Computed values

At the r²SCAN+rVV10 level, In3TaS2 (R3m) shows a magnetization M of 0.0 μ_B/atom.
According to r²SCAN+rVV10, Ba2InVO6 (P4mm) has a magnetization M of 0.0 μ_B/atom.